c-Zr3N4 (No. 220) by r2SCAN+D3 → formation energy -1.8 eV per atom
TbPO4 (No. 141) by r2SCAN0 → electronic permittivity 2.94
Hf2SnC MAX phase by PBE+D3 → formation energy -0.8 eV per atom
YbAl2 (Fd-3m) by PBEsol → lattice constant a 7.787 Å [measured: a = 7.88 Å (MgCu2 type (C15))]